Q: What does HSE06 on r²SCAN+rVV10 geometries give for a free-standing (001) film of 4 cation layers cut from monoclinic (P21/c) ZrO2 (with 2 H2O taken up on each face per 27 Å² cell) (remark: the same calculation in r2SCAN+rVV10 missed its lab check)?
A: The specific surface energy (mean of both faces, relative to the crystal and free H2O at 0 K) is 0.02 J m-2 and the E$_{ads}$ per H$_2$O on the clean slab (negative if exothermic) is -1.198 eV.

Task: estimate the one-shot HSE06 on r²SCAN+rVV10 orbitals and geometries result for a free-standing (001) film of 6 cation layers cut from monoclinic (P21/c) Hf0.5Zr0.5O2 (Hf and Zr in alternate planes, with 1 × (O replaced by NH) on each face per 27 Å² cell) (remark: not checked against measurements).
Answer: specific surface energy (mean of both faces, relative to the crystal and free NH3 and H2O at 0 K) 2.17 J m-2, ΔE vs. bulk m-phase (P21/c) and free NH$_3$ and H$_2$O at 0 K 602.1 meV per cation, ΔE$_{bulk}$ of the parent phase relative to the m-phase (P21/c) 0.1 meV per cation and surface functionalization energy per O replaced by NH (from the bare film, reactant NH$_3$, byproduct H$_2$O, negative if downhill) 1.050 eV

Q: What does PBEsol on r²SCAN+rVV10 geometries give for a free-standing (011) slab of polar orthorhombic (Pca21) HfO$_2$ with 8 cation layers (polar c direction, ε$_∥$ = -1.5% (biaxial), each 36 Å² cell carrying 1 extra OH⁻ on its positive surface and 1 extra H⁺ on its negative surface) (remark: not checked against measurements)?
A: The specific surface energy (mean of both faces, relative to the equally strained crystal and free H2O at 0 K) is 1.13 J m-2, the energy relative to the bulk monoclinic (P21/c) phase without strain and free H2O at 0 K is 395.5 meV per cation and the ΔE$_{bulk}$ of the parent crystal at the same strain vs. the strain-free m-phase (P21/c) is 78.7 meV per cation.